Compound; Symmetry; Theory; Frequency of the lowest Γ-point optical mode (negative values denote imaginary frequencies) [cm^-1]; κ_l,avg (300 K) [W/m-K]; Mean κ_lat of the monoisotopic crystal at room temperature [W/m-K]
ZnAgGaTe3; Cm, #8; r2SCAN meta-GGA; 32.79; 3.339; 3.370